Computed values

With r2SCAN meta-GGA, we obtain for a Ga atom (bonded to 4 O; 3.56 Å from the defect) at interstitial H (charge +1; as a hydroxyl; nearest metals Zn at 2.4 Å, Zn at 2.6 Å, In at 2.7 Å, Ga at 3.0 Å and In at 3.0 Å) in InGaZnO4 (amorphous, quench rate = 270 K/ps) (remark: not checked against measurements; a learned potential made the glass; includes a lasting rearrangement of the glass; without the cell's charged background, about 0.2 eV higher per unit of positive charge; with the core hole its sign may differ) an initial-state Ga 1s binding energy relative to the average for gallium in the defect-free film of 0.14 eV and a change in the atom's initial-state Ga 1s binding energy on introducing the defect of 0.21 eV.